Calculated properties

Formula  Symmetry  Method  Result
CuPtSbS3  P212121  r2SCAN  energy separation between the two highest valence bands 0.00 eV
Y3GeO5(OH)3  P21/m  r2SCAN  formation energy from the elements -2.7 eV per atom
Sr3ZnIn3  C2/m  r2SCAN  zinc electric field gradient (Vzz) 3.96 ×10²¹ V/m²; asymmetry parameter of the electric field gradient at Zn 0.05; unsigned quadrupole coupling constant (QCC) of Zn 11.7 MHz; highest zero-field quadrupole resonance frequency of the Zn nuclei 3.50 MHz
Cs2PdPt3O6  R-3m  r2SCAN  nearest-neighbour Pt–O distance 2.04 Å; nearest-neighbour Pd–O distance 2.06 Å; nearest-neighbour Cs–O distance 3.11 Å
Sr2CmSbO6  P21/c  r2SCAN  volume 15 Å^3/atom
TiV2Ga  Cmcm  r2SCAN  mean atoms-in-molecules (AIM) charge on Ti 1.19 e; mean atoms-in-molecules (AIM) charge on V 0.18 e; mean atoms-in-molecules (AIM) charge on Ga -1.55 e
Sr2Pt3CuAl4  P-4m2  r2SCAN  strontium 4d density of states at the Fermi energy per eV per strontium atom 0.49; platinum 5d density of states at the Fermi energy per eV per platinum atom 0.25; copper 3d density of states at the Fermi energy per eV per copper atom 0.10; aluminum 3p density of states at the Fermi energy per eV per aluminum atom 0.54
Y3TiO5(OH)3  P21/m  HSE06  calculated band gap 5.8 eV
K3MoN3  Cmcm  r2SCAN  nearest-neighbour Mo–N distance 1.81 Å; nearest-neighbour K–N distance 2.76 Å
Sc4Co3Ga16  P4/mmm  r2SCAN  mean atoms-in-molecules (AIM) charge on Sc 1.47 e; mean atoms-in-molecules (AIM) charge on Co -0.59 e; mean atoms-in-molecules (AIM) charge on Ga -0.26 e
LaPd2Ga5  Immm  r2SCAN  hyperbolic spectral bandwidth Δ(ħω) 0.00 eV; interband ε2 averaged over 800–2500 nm 36
Sr4Ca3Sn3N2  Cmmm  r2SCAN  electronic density of states N(EF) with SO coupling 0.11 per eV per atom
KAgLaCl5  C2/c  HSE06  calculated smallest valence-to-conduction band separation at the same k-point 5.04 eV; calculated Eg (with SOC) 5.02 eV; calculated smallest direct gap including spin–orbit coupling (SOC) 5.02 eV
PdPt2Sb2  R-3m  r2SCAN  rigidity modulus 33.5 GPa; Young's modulus (Y) 93.0 GPa; Poisson coefficient 0.39; D_calc 12.3 g/cm3; bulk modulus (K) 136 GPa; elastic anisotropy index Aᵁ 1.6
PdSe2  Cmce  r2SCAN+rVV10  interband contribution to ε2 at 3 eV 11; interband contribution to ε2 at 5 eV 3.2
CuFe2Rh3S8  R3m  r2SCAN  rigidity modulus 46.4 GPa; Young's modulus (Y) 121 GPa; Poisson coefficient 0.31; D_calc 5.15 g/cm3; bulk modulus (K) 105 GPa; elastic anisotropy index Aᵁ 0.04
Sc6OsO12  R-3  r2SCAN  hull distance 0.0 meV per atom; cohesive energy (E_coh) 6.76 eV per atom; D_calc 5.04 g/cm3; energy of formation including the spin-orbit interaction -3.272 eV per atom
W2Cr3Si  R-3m  r2SCAN  net spin moment with SOC 0.11 μB per formula unit
La5AuSe8  I-4  r2SCAN+rVV10  electron effective mass m* 0.74 m_0
NaLiZn2Cl6  C2/c  r2SCAN+rVV10 shifted to the HSE06 gap  refractive index n (λ → ∞) 1.71; clamped-ion dielectric permittivity ε(∞) 2.91; real refractive index (589 nm) 1.73; optical anisotropy Δn in the long-wavelength limit 0.010; double refraction for 589 nm light 0.010; Abbe coefficient 45
NaYbCl4  P2/c  HSE06  calculated smallest valence-to-conduction band separation at the same k-point 3.25 eV
K3HfS3  C2/m  r2SCAN+rVV10  calculated smallest direct gap including spin–orbit coupling (SOC) 0.74 eV
AgZnAl  P3m1  r2SCAN  free-carrier plasma energy without interband screening 8.00 eV; lowest bare plasma energy over all polarisations 7.39 eV; lowest volume plasmon energy Ep 11.73 eV; plasmonic quality factor −ε1/ε2 at 633 nm 1.2; total solar absorptance of an opaque surface 19 %; T_vis of a 10 nm film 17 %
Zr5NiSb3  P63/mcm  r2SCAN  optical reflectivity R at 450 nm 44 %; optical reflectivity R at 550 nm 48 %; optical reflectivity R at 633 nm 51 %; optical reflectivity R at 650 nm 50 %
Zr6PtBi2  P-62m  r2SCAN  nearest-neighbour Zr–Pt distance 2.71 Å; nearest-neighbour Zr–Bi distance 3.06 Å
YSc2Se4  P2/m  r2SCAN  rigidity modulus 41.5 GPa; Young's modulus (Y) 102 GPa; Poisson coefficient 0.23; D_calc 4.81 g/cm3; bulk modulus (K) 62.5 GPa; elastic anisotropy index Aᵁ 0.55
K2Cu2CrTe4  C2/m  r2SCAN+rVV10  Te 5s orbital occupancy per atom 1.8; EF-referenced center of mass of the occupied Te 5s partial DOS -11.07 eV; Te 5p orbital occupancy per atom 4.8; EF-referenced center of mass of the occupied Te 5p partial DOS -2.58 eV
Na2CuP  Cmcm  HSE06  calculated smallest valence-to-conduction band separation at the same k-point 1.49 eV; calculated Eg (with SOC) 1.32 eV
Mg4NiAg2  R-3m  r2SCAN  formation energy from the elements -0.1 eV per atom
SrYMgIn  F-43m  r2SCAN  strontium 4d density of states at the Fermi energy per eV per strontium atom 0.76; yttrium 4d density of states at the Fermi energy per eV per yttrium atom 0.95; indium 5s density of states at the Fermi energy per eV per indium atom 0.025; indium 5p density of states at the Fermi energy per eV per indium atom 0.11
VRu2Rh5  Fmm2  r2SCAN  vanadium electric field gradient (Vzz) -2.78 ×10²¹ V/m²; asymmetry parameter of the electric field gradient at V 0.40; unsigned quadrupole coupling constant (QCC) of V 3.49 MHz; highest zero-field quadrupole resonance frequency of the V nuclei 0.736 MHz; ruthenium electric field gradient (Vzz) -1.85 ×10²¹ V/m²; asymmetry parameter of the electric field gradient at Ru 0.00
C11H8ClN3O  P-1  r2SCAN+rVV10  C 2p orbital occupancy per atom 2.6; occupied C 2p band centre relative to the VBM -5.30 eV; H 1s orbital occupancy per atom 0.7; occupied H 1s band centre relative to the VBM -6.35 eV; O 2p orbital occupancy per atom 4.6; occupied O 2p band centre relative to the VBM -3.34 eV